DFT results

* MoCrO$_4$ in #35, +2% strain along [100], no Poisson relaxation: MACE-MPA-0 (machine-learned potential) (remark: doubtful: it relaxed to a cell whose proportions differ from the given one's by over 8%) strain-induced change in total energy 6.198 meV per atom, applied uniaxial stress (σ > 0 for tension) 8.708 GPa
* SnGeSi2O8 in C2, +2.4% biaxial strain in the (100) plane: MACE-MPA-0 (machine-learned potential) strain-induced change in total energy 2.652 meV per atom, average in-plane stress (σ$_{xx}$ + σ$_{yy}$)/2 (tensile > 0) 1.081 GPa